Computed values

| formula | space group | case | method | remark | result |
|---|---|---|---|---|---|
| CaSiN2 | I-42d | Bi substituting for Si, 1 in 16 | OFR2 | - | total magnetization of the cell 0.999 μ_B; maximum spin magnetic moment on a single atom 0.145 μ_B |
| PtNi3O6 | R3 | Co substituting for Ni (site 3 of 3), 1 in 12 | DFT-PBEsol | - | total magnetization of the cell 1 μ_B; maximum spin magnetic moment on a single atom 1.292 μ_B |
| OsKOCl4 | - | Ca_K in a sheet, 1 in every 4 substituted | DFT-PBEsol | doubtful | total magnetization of the cell 1.651 μ_B |
| InCuSiO4 | Imma, no. 74 | Ga_Si, 1 in every 6 substituted | SCAN+rVV10 | - | total magnetization of the cell 1 μ_B; maximum spin magnetic moment on a single atom 0.320 μ_B |
| HP2-SiS2 | - | Cr_Si (site 2 of 3), 1 in every 12 substituted | DFT-PBEsol | - | total magnetization of the cell 2 μ_B; maximum spin magnetic moment on a single atom 1.717 μ_B |
| CuBC4N4 | P-43m, no. 215 | Se_N, x_Se = 25% | DFT-PBEsol | - | total magnetization of the cell 1 μ_B; maximum spin magnetic moment on a single atom 0.296 μ_B |
| WO3 | P6_3cm, no. 185 | N_O (next to 1 W), 1 in every 18 substituted | DFT-r2SCAN | - | total magnetization of the cell 1 μ_B; maximum spin magnetic moment on a single atom 0.543 μ_B |
| defect chalcopyrite Al2HgS4 | - | Ge_Al (site 2 of 2), 1 in every 16 substituted | DFT-r2SCAN | - | total magnetization of the cell 1 μ_B; maximum spin magnetic moment on a single atom 0.190 μ_B |
| Al5In3N8 | Cm, no. 8 | Sn_Al (site 4 of 5), 1 in every 10 substituted | DFT-HSE06 | doubtful | total magnetization of the cell 0.500 μ_B; maximum spin magnetic moment on a single atom 0.083 μ_B |
| Al2SnO4 | Ama2, no. 40 | neutral Cu_i, 42 atoms per supercell | r²SCAN+D3(BJ) | - | total magnetization of the cell 1 μ_B; maximum spin magnetic moment on a single atom 0.181 μ_B |
| Cr2ZnGeO6 | R3, no. 146 | Ga_Ge, 1 in every 4 substituted | vdW-DF2 | - | total magnetization of the cell 23 μ_B; maximum spin magnetic moment on a single atom 2.756 μ_B |
| Mg3V2O8 | Cmce | Cu substituting for V, 1 in 4 | DFT-r2SCAN | - | total magnetization of the cell 4 μ_B; maximum spin magnetic moment on a single atom 1.085 μ_B |
| Cs2Se2O5 | P1, no. 1 | Sb_Se (6-fold site), 1 in every 6 substituted | MS0 | - | total magnetization of the cell 1 μ_B; maximum spin magnetic moment on a single atom 0.310 μ_B |
| Li5NBr2 | Immm, no. 71 | Te_Br, 1 in every 8 substituted | DFT (LDA) | - | total magnetization of the cell 1.004 μ_B; maximum spin magnetic moment on a single atom 0.169 μ_B |
| K2Na3AuO4 | C2/m | neutral Na vacancy (site 1 of 2), 30-atom cell | DFT-PBEsol | - | total magnetization of the cell 0.999 μ_B; maximum spin magnetic moment on a single atom 0.126 μ_B |
| SnSr2O4 | P4_2/ncm, no. 138 | Bi_Sn, 1 in every 4 substituted | DFT-PBEsol | doubtful | total magnetization of the cell 0.373 μ_B; maximum spin magnetic moment on a single atom 0.067 μ_B |
| InTi3 | Fm-3m, no. 225 | neutral N_i, 32 atoms per supercell | DFT-PBEsol | doubtful | total magnetization of the cell 10.5 μ_B |
| TiTl2LiCl6 | R-3, no. 148 | In_Tl, 1 in every 8 substituted | DFT-HSE06 | - | total magnetization of the cell 4 μ_B; maximum spin magnetic moment on a single atom 0.896 μ_B |
| NiCu2AsS4 | I-42m, no. 121 | Co_Ni, 1 in every 4 substituted | DFT-HSE06 | - | total magnetization of the cell 5.373 μ_B; maximum spin magnetic moment on a single atom 2.200 μ_B |
| Sr2PbO4-type SnCd2O4 | - | Si_O (5-fold site), 1 in every 16 substituted | r²SCAN+D3(BJ) | doubtful: the moment doesn't fit the electron count, so bands are partly filled on this k-mesh | total magnetization of the cell 1.5 μ_B; maximum spin magnetic moment on a single atom 0.420 μ_B |
| AlIn5P5Sb | P3m1, no. 156 | Ge_P (site 2 of 5), 1 in every 15 substituted | DFT-PBEsol | doubtful: the moment doesn't fit the electron count, so bands are partly filled on this k-mesh | total magnetization of the cell 0.526 μ_B; maximum spin magnetic moment on a single atom 0.041 μ_B |
| NaCd2GaO4 | I-42m | neutral Na vacancy, 40-atom cell | DFT (LDA) | doubtful: the moment doesn't fit the electron count, so bands are partly filled on this k-mesh | total magnetization of the cell 0.890 μ_B; maximum spin magnetic moment on a single atom 0.103 μ_B |
| Ga5InBAs7 | R3m, no. 160 | Cd_In, 1 in every 4 substituted | DFT-r2SCAN | doubtful: the moment doesn't fit the electron count, so bands are partly filled on this k-mesh | total magnetization of the cell 0.788 μ_B; maximum spin magnetic moment on a single atom 0.095 μ_B |
| Zr2Hf2S5Se3 | P3m1, no. 156 | neutral Li_i, 36 atoms per supercell | rVV10 | doubtful | total magnetization of the cell 0.147 μ_B; maximum spin magnetic moment on a single atom 0.021 μ_B |
| CaLa2Se4 | P2/m | Bi substituting for Ca, 1 in 4 | TASK | doubtful | total magnetization of the cell 0.999 μ_B; maximum spin magnetic moment on a single atom 0.341 μ_B |
| NiCrF6 | R-3, no. 148 | Cl_F, 1 in every 24 substituted | DFT-PBEsol | - | total magnetization of the cell 0.000 μ_B; maximum spin magnetic moment on a single atom 1.786 μ_B |
| Li2ThTl2S4 | C2/m | Sb substituting for S (next to 1 Li), 1 in 16 | DFT-r2SCAN | - | total magnetization of the cell 1 μ_B; maximum spin magnetic moment on a single atom 0.372 μ_B |
| In6N2P3As | P3m1, no. 156 | C_N (site 2 of 2), 1 in every 8 substituted | DFT-r2SCAN | doubtful: the moment doesn't fit the electron count, so bands are partly filled on this k-mesh | total magnetization of the cell 0.669 μ_B; maximum spin magnetic moment on a single atom 0.077 μ_B |
| Ni2PdCo3 | P-6m2, no. 187 | neutral V_Co (next to 6 Co, 3 Ni and 3 Pd), 54 atoms per supercell | BEEF-vdW | doubtful | total magnetization of the cell 58.78 μ_B |
| InGdMg | P-62m, no. 189 | neutral Ar_i, 27 atoms per supercell | DFT-PBEsol | - | total magnetization of the cell 63.66 μ_B; maximum spin magnetic moment on a single atom 7.040 μ_B |
| TiS3 | P21/m | Rh substituting for S (site 2 of 3), 1 in 24 | rVV10 | - | total magnetization of the cell 1 μ_B; maximum spin magnetic moment on a single atom 0.513 μ_B |
| hexagonal LuH3 | - | neutral V_H (next to 6 H and 3 Lu), 24 atoms per supercell | DFT-PBEsol | doubtful | total magnetization of the cell 0.969 μ_B |